Relaxed structures from a DFT study of N on O's site near the interface of amorphous Al2O3 on amorphous InGaZn4O7

They can include metastable forms and reference structures, such as a clean host or a free molecule. Learned potentials proposed many of the starting structures, and made any amorphous part.

A periodic cell (Al104Ga22In22NO309Zn88, charge -1), relaxed in HSE06:
546
Lattice="11 11 0 -11 11 0 0 0 25.5228" pbc="T T T"
Zn 3.568 4.389 0.033
O -8.818 11.308 0.021
Al 3.625 12.349 0.034
Zn 3.602 15.386 0.035
Al -7.381 12.347 0.053
Zn 0.567 1.345 0.165
O -2.443 7.758 0.171
Zn 0.559 12.351 0.185
O -5.488 14.865 0.166
O 5.55 14.92 0.157
Zn 2.334 17.922 0.238
O -2.42 18.771 0.181
Al -0.308 4.593 0.321
Al -0.288 15.607 0.32
Zn 2.239 6.98 0.362
Zn -0.484 7.912 0.395
Zn -5.899 8.636 0.388
Zn 5.092 8.645 0.36
Zn -0.451 18.909 0.446
Ga -4.324 11.518 0.491
Ga 6.656 11.508 0.488
In -3.44 5.838 0.629
O 7.011 9.739 0.565
O -3.968 9.752 0.589
In -3.41 16.84 0.661
O -7.8 8.811 0.754
O 3.208 8.851 0.771
O 3.005 5.618 1.419
O -4.972 7.202 1.443
O 6.018 7.215 1.415
Zn 8.626 13.32 1.398
O 3.014 16.621 1.413
Zn -2.358 13.312 1.466
O -7.051 12.88 1.708
O 3.97 12.872 1.689
O -0.563 1.566 1.814
O -0.539 12.57 1.845
O -3.222 4.009 2.052
O -0.121 4.483 2.105
O 0.881 7.604 2.083
In -3.236 8.461 2.108
In 7.748 8.465 2.107
O -4.129 12.374 2.115
O 6.884 12.375 2.093
O -3.225 14.997 2.067
O -0.116 15.5 2.103
O 0.838 18.619 2.113
In -5.278 14.201 2.258
In 5.734 14.209 2.261
Zn 4.469 6.532 2.37
Zn 4.465 17.531 2.385
Zn 1.37 16.741 2.541
Zn 1.372 5.706 2.566
O -2.285 6.622 2.575
Zn -8.645 8.89 2.574
Zn 2.365 8.907 2.609
O -2.35 17.6 2.563
Zn -0.261 10.911 2.815
Zn 10.706 10.909 2.777
O -1.457 9.384 2.95
O -9.324 10.68 3.046
O 1.696 10.693 3.044
Ga -7.947 11.964 3.049
Ga 3.066 11.97 3.046
O -1.469 20.373 2.951
Zn 0.337 2.802 3.147
Zn 0.355 13.826 3.15
O 4.882 4.886 3.304
O 4.87 15.878 3.31
Zn -0.523 7.688 3.509
In -2.054 4.839 3.635
O -7.212 7.923 3.614
O 3.801 7.92 3.618
O -4.043 9.577 3.637
O 6.957 9.592 3.635
In -2.063 15.839 3.643
Zn -0.52 18.706 3.553
O 2.173 2.444 3.807
O -6.604 11.017 3.845
O 4.417 11.03 3.841
Zn -4.698 11.639 3.849
Zn 6.326 11.656 3.848
O 2.193 13.461 3.792
O 1.966 5.459 4.441
Zn -5.712 8.937 4.438
Zn 5.285 8.955 4.438
O -5.473 13.55 4.364
O 5.583 13.549 4.355
O 1.953 16.481 4.432
In 3.453 3.856 4.621
Ga -2.359 10.007 4.59
Ga 8.643 10.014 4.595
In 3.429 14.882 4.636
O -0.788 3.406 4.677
O -0.781 14.421 4.677
Zn -5.242 5.717 4.838
O 0.92 8.372 4.846
O -0.724 11.159 4.801
O 10.275 11.17 4.777
Zn -5.242 16.726 4.837
O 0.917 19.391 4.883
O -1.033 6.303 5.047
O -1.049 17.319 5.031
Zn 2.609 7.314 5.071
Zn -9.961 10.342 5.126
Zn 2.604 18.329 5.076
Zn 1.007 10.31 5.233
O -3.417 5.022 5.276
O -3.422 16.018 5.288
O -3.333 11.422 5.351
O 7.674 11.422 5.367
O -4.657 7.367 5.567
O 6.352 7.375 5.562
In 0.394 4.83 5.736
Zn -6.752 11.465 5.732
Zn 4.267 11.488 5.723
In 0.388 15.85 5.733
O -2.079 8.627 5.779
O -2.076 19.638 5.787
Ga -2.879 6.862 5.911
Zn -1.586 12.529 5.948
Zn 9.419 12.54 5.942
Ga -2.874 17.867 5.91
O 4.636 4.647 6.082
O 4.64 15.637 6.085
O -5.918 9.74 6.192
O 5.073 9.744 6.202
O -8.608 11.212 6.207
O 2.417 11.236 6.205
In -4.56 14.221 6.181
In 6.455 14.223 6.181
In -0.257 7.927 6.579
In -0.259 18.956 6.608
O 1.798 3.58 6.68
O 1.803 14.595 6.669
O 3.246 7.727 6.845
Zn -4.375 10.804 6.904
Zn 6.626 10.802 6.915
O 3.242 18.726 6.851
Zn 1.511 1.656 7.036
O -5.635 12.456 7.021
O 5.377 12.462 7.025
Zn 1.516 12.669 7.029
O -2.817 13.456 7.141
O 8.194 13.466 7.149
Zn -5.681 8.138 7.24
Zn 5.331 8.131 7.233
O 0.564 6.162 7.424
O 0.747 9.478 7.449
Zn 2.792 9.593 7.44
O 0.554 17.167 7.42
Zn -8.254 9.582 7.457
O -0.306 1.467 7.606
O -0.298 12.47 7.602
O 0.741 20.436 7.562
O -2.271 6.909 7.734
O -2.272 17.909 7.733
Zn 4.679 5.116 7.97
Zn 4.684 16.123 7.974
Zn 2.326 6.79 8.238
O -4.752 15.039 8.189
O 6.259 15.052 8.186
Zn 2.317 17.793 8.244
O -4.245 9.645 8.44
O 6.759 9.638 8.449
Ga 1.969 3.832 8.531
O -5.401 6.761 8.544
O 5.598 6.753 8.54
Zn -1.299 13.861 8.55
Ga 1.969 14.838 8.527
Zn -1.295 2.864 8.559
Zn 0.053 10.821 8.642
Zn -6.769 12.178 8.581
Zn 4.239 12.192 8.584
Zn 0.03 21.834 8.66
Zn -3.688 5.636 8.839
Zn -4.013 13.364 8.801
Zn 6.996 13.38 8.808
Zn -3.695 16.626 8.835
O -7.172 10.297 8.921
O 3.842 10.306 8.93
O -8.449 13.114 8.893
O 2.553 13.121 8.891
Zn -0.749 5.725 8.96
Zn -0.759 16.724 8.958
O 3.113 5.12 9.116
In -2.682 8.521 9.138
In 8.327 8.512 9.143
O 3.114 16.123 9.112
O -2.218 15.466 9.345
O 0.396 4.009 9.427
O -2.21 4.475 9.355
O 0.391 15.013 9.414
O -1.483 10.118 9.683
O 9.489 10.131 9.704
O 2.367 7.737 9.86
O -5.318 12.396 9.933
O 5.689 12.413 9.936
O 2.363 18.726 9.875
Zn -5.303 10.238 10.091
Zn 5.699 10.24 10.092
O -2.445 13.037 10.069
O 8.558 13.049 10.087
O -0.528 7.111 10.285
O -9.836 10.968 10.267
O 1.18 10.954 10.254
O -0.553 18.12 10.28
O -3.456 7.096 10.418
Zn -5.469 7.276 10.409
Zn 5.531 7.269 10.405
O -3.462 18.091 10.416
In -8.159 9.609 10.689
In 2.854 9.609 10.698
Ga -2.421 11.366 10.811
Ga 8.552 11.376 10.829
In -8.86 12.688 10.981
In 2.146 12.684 10.979
Ga -2.576 3.685 11.12
Ga 1.11 7.256 11.077
Ga -2.585 14.666 11.11
Ga 1.086 18.26 11.076
Zn 3.478 5.093 11.236
O -6.243 8.845 11.239
O 4.767 8.836 11.246
Zn 3.468 16.101 11.245
O -3.803 10.362 11.342
Zn 0.409 4.405 11.393
Zn -0.211 9.955 11.406
O 7.164 10.392 11.38
Ga -5.606 13.457 11.398
Ga 5.404 13.475 11.402
O -4.403 14.877 11.363
O 6.606 14.896 11.367
Zn 0.399 15.393 11.382
Zn -0.228 20.97 11.403
O -7.304 14.17 11.476
O 3.7 14.176 11.476
Zn -2.008 6.952 11.733
Zn -2.022 17.95 11.739
O -7.522 11.31 11.813
O 3.486 11.313 11.825
O -1.41 15.919 11.843
O -1.395 4.93 11.861
O -6.056 6.142 11.951
O 4.95 6.132 11.951
O 1.698 16.76 12.049
O 1.189 19.815 12.045
O 1.724 5.762 12.063
O 1.217 8.807 12.052
O 0.731 13.653 12.149
O 0.725 2.658 12.154
O -1.192 11.43 12.151
O 9.78 11.427 12.173
O -1.566 8.654 12.639
O -1.603 19.655 12.649
Zn -4.529 5.306 12.794
Zn -4.542 16.269 12.798
O -2.536 2.644 12.905
O -2.543 13.615 12.883
Zn 4.744 7.844 12.984
Zn -6.279 7.854 12.985
Zn -3.246 9.566 13.011
Zn 7.741 9.583 13.035
Ga -0.812 1.975 13.118
O -5.381 12.615 13.131
O 5.636 12.631 13.136
Ga -0.807 12.969 13.125
Al -6.896 11.521 13.416
Al 4.125 11.536 13.424
O -2.99 6.247 13.611
O -3.011 17.221 13.612
Zn 0.033 8.571 13.706
Zn 0.015 19.59 13.696
Zn -1.328 5.289 13.818
Zn -1.347 16.259 13.794
O 3.03 7.532 13.895
O 2.986 18.528 13.877
Al 2.038 6.066 14.047
Al 1.98 17.064 14.03
O -4.648 8.344 14.06
O 6.341 8.311 14.123
Ga -3.881 13.378 14.117
Ga 7.114 13.426 14.125
Zn -6.678 14.22 14.127
Zn 4.311 14.256 14.124
Zn 1.565 2.698 14.151
O 2.751 4.424 14.249
Zn 1.57 13.686 14.153
O 2.721 15.426 14.222
O 0.186 17.672 14.197
O 0.257 6.665 14.258
O -6.783 9.973 14.327
O 4.235 9.988 14.345
O -7.827 12.651 14.278
O 3.196 12.661 14.293
O 6.183 15.067 14.344
O 0.192 1.246 14.411
O -0.437 3.745 14.405
O 0.211 12.231 14.407
O -0.469 14.712 14.391
O -4.808 15.033 14.36
O -3.762 10.645 14.58
O 7.206 10.627 14.622
O 1.252 9.625 14.843
Al -8.152 8.912 14.947
O 1.232 20.634 14.857
Al -3.45 7.328 14.972
Al 2.867 8.922 14.954
Al -3.431 18.293 14.98
Al -5.201 9.785 15.235
Al 5.789 9.752 15.268
Al -10.646 11.012 15.563
Al 0.377 10.998 15.561
O -1.987 7.842 15.849
O -3.176 12.878 15.762
O 7.794 12.879 15.777
O -1.952 18.817 15.83
O 1.749 16.979 15.947
O 4.375 5.667 16.035
O 1.877 6.017 16.01
O -1.272 10.415 15.953
O 9.704 10.412 15.957
Al -2.868 11.166 15.976
Al 8.117 11.172 15.993
O 4.31 16.689 16.001
Al 0.122 17.701 16.023
Al -0.204 3.773 16.12
Al 0.245 6.709 16.078
Al -0.252 14.766 16.112
Al 2.921 15.469 16.146
Al -5.095 15.733 16.082
Al 5.884 15.786 16.064
Al 2.991 4.417 16.169
O -4.249 6.38 16.179
O -6.41 14.207 16.197
O 4.607 14.248 16.18
O 1.518 3.255 16.273
O 1.487 14.256 16.26
O -4.14 17.33 16.253
O -5.613 11.163 16.498
O -0.828 5.422 16.609
O -7.843 8.395 16.588
O 3.19 8.421 16.599
O 5.334 11.161 16.571
O -0.951 16.401 16.558
O -4.661 8.875 16.65
O 6.351 8.878 16.709
O -3.585 4.164 16.971
Al -1.272 8.962 16.973
O -3.635 15.105 17.025
Al -1.28 19.956 16.968
O 0.338 8.195 17.069
O 0.932 11.54 17.054
O -10.161 11.604 17.057
Al -6.158 12.717 17.138
Al 4.85 12.787 17.133
O 0.303 19.157 17.06
O -1.173 2.94 17.256
O -1.146 13.855 17.25
Al 3.502 6.48 17.412
Al 3.548 17.512 17.421
Al 1.621 13.006 17.535
Al -3.041 13.481 17.54
Al 7.955 13.536 17.527
Al -2.496 16.351 17.534
Al 1.641 1.999 17.553
Al -2.344 5.261 17.581
O -3.239 11.012 17.718
O 7.731 10.989 17.732
Al -4.496 7.421 17.764
Al 6.414 7.447 17.813
Al 1.927 8.657 17.837
Al 1.884 19.622 17.815
O 3.057 15.752 17.924
O 3.071 4.722 17.951
Al -4.889 10.16 17.979
Al 6.078 10.235 17.986
O -7.718 12.479 17.953
O 3.289 12.54 17.95
O -4.84 13.263 18.242
O 6.173 13.359 18.228
O -5.951 6.59 18.417
O 5.014 6.557 18.448
O -3.14 6.522 18.498
O 2.413 7.196 18.629
O -3.234 17.585 18.583
O 2.423 18.196 18.623
O -1.489 9.452 18.671
O -1.526 20.41 18.669
O -8.954 10.034 18.796
O 2.219 10.036 18.848
O 1.098 2.944 18.934
O 1.096 13.952 18.924
Al -0.788 3.043 19.123
O -4.676 8.699 19.059
O 5.986 8.815 19.088
O -2.206 12.899 19.105
O 8.803 12.877 19.064
Al -0.802 14.075 19.101
O -1.831 15.574 19.088
O -1.799 4.544 19.169
Al 8.941 11.123 19.244
Al -7.711 11.218 19.23
Al -2.07 11.138 19.255
O 5.088 11.133 19.321
Al 3.329 11.342 19.251
N -6.003 10.74 19.372
Al 2.519 4.185 19.509
Al 2.516 15.209 19.479
Al -5.254 14.076 19.728
Al 5.733 14.155 19.729
O -4.561 4.753 20.064
O 1.139 5.293 20.082
Al -2.818 5.649 20.142
Al 5.194 5.922 20.087
Al -5.8 6.041 20.092
Al -0.998 8.535 20.077
O -7.042 14.123 20.118
O 3.937 14.133 20.102
O -4.548 15.677 20.06
O 1.152 16.3 20.077
Al -1.01 19.483 20.065
O 0.731 8.416 20.162
Al -2.817 16.607 20.154
O 0.709 19.379 20.188
Al 2.026 6.961 20.339
O 10.631 11.232 20.272
O -0.31 11.261 20.273
Al 2.054 17.981 20.335
Al -5.907 8.874 20.403
Al -9.866 10.126 20.419
Al 1.185 10.151 20.431
O -1.695 7.036 20.46
O -1.678 17.978 20.468
O 3.572 5.582 20.645
Al 5.053 8.64 20.581
O 7.746 10.823 20.557
O -3.227 10.852 20.6
O 3.587 16.609 20.629
Al -4.938 11.301 20.769
O -8.612 11.397 20.773
O 2.458 11.424 20.79
O -7.661 8.393 20.939
Al 6.098 11.368 20.854
O -0.459 14.034 20.944
O -0.449 2.994 20.957
O 3.325 8.334 20.981
O -5.09 13.027 21.14
O 5.896 13.093 21.137
O 5.861 7.15 21.199
O -5.165 7.266 21.173
Al 0.563 4.349 21.421
Al 0.587 15.36 21.419
O -1.517 20.172 21.636
Al -0.237 1.395 21.685
O -1.469 9.216 21.663
O 5.306 9.997 21.656
Al -0.249 12.432 21.674
O -5.563 9.96 21.772
Al -6.709 13.609 21.84
Al 4.245 13.654 21.843
O 2.179 3.766 22.043
O -2.623 5.574 22.02
O -2.629 16.537 22.028
O 1.844 6.645 22.141
O 2.207 14.772 22.051
O 1.861 17.65 22.128
Al -1.979 7.323 22.187
Al 8.405 10.498 22.22
Al -1.98 18.294 22.187
Al -2.614 10.504 22.265
O -10.088 10.092 22.367
O 0.966 10.082 22.366
Al 3.285 5.325 22.506
O 9.241 12.127 22.532
Al 3.302 16.365 22.497
Al -8.64 11.31 22.556
Al 2.359 11.329 22.579
O -1.736 12.138 22.561
Al -7.981 8.106 22.7
Al 2.988 8.064 22.747
O -7.041 12.146 22.766
O 3.966 12.162 22.767
O -6.277 15.065 22.821
O 4.718 15.097 22.815
O 1.084 12.63 22.931
O 1.081 1.608 22.951
O -0.217 4.824 22.953
Al -5.029 7.288 23.03
O 7.635 7.904 23.035
O -3.359 7.975 23.007
O 6.838 11.341 22.99
O -0.196 15.824 22.957
Al 5.977 7.204 23.093
O 4.217 6.817 23.166
O -6.78 6.851 23.161
O -4.112 11.334 23.151
Al -2.041 4.608 23.331
O -0.558 7.499 23.266
Al -2.029 15.59 23.344
O -0.566 18.495 23.261
Al -0.379 9.318 23.359
Al -5.883 10.59 23.41
Al 5.075 10.575 23.377
O -3.423 14.384 23.427
O 7.564 14.399 23.388
Al -0.389 20.306 23.377
O -7.738 9.867 23.481
O 3.27 9.853 23.483
Al 7.902 12.677 23.536
Al 0.823 6.36 23.642
Al -3.05 12.672 23.602
Al 0.828 17.38 23.624
Al 1.653 3.259 23.763
Al 1.663 14.279 23.768
O -2.009 9.946 23.919
O 8.959 9.945 23.885
Al -4.951 15.205 24.009
Al 6.055 15.254 23.977
O 2.282 5.086 24.084
O -5.231 8.869 24.135
O 5.761 8.872 24.082
O 2.306 16.113 24.089
O -4.458 5.915 24.183
O 1.951 7.871 24.216
O -4.472 16.869 24.234
O 1.942 18.896 24.17
Al -3.301 8.909 24.558
Al 7.707 8.885 24.553
O -7.996 13.728 24.775
O 3.027 13.743 24.764
Al -8.876 9.573 24.986
Al 2.128 9.576 24.994
O 0.387 3.17 25.081
O -1.922 4.754 25.116
O 0.313 9.538 25.076
O -5.948 11.422 25.114
O 5.055 11.417 25.078
O 0.408 14.179 25.09
O -1.901 15.773 25.12
O 0.3 20.54 25.082
O -2.924 12.505 25.325
O 8.02 12.491 25.259
O 0.349 6.158 25.41
O 0.38 17.171 25.406
O 2.179 11.328 25.498
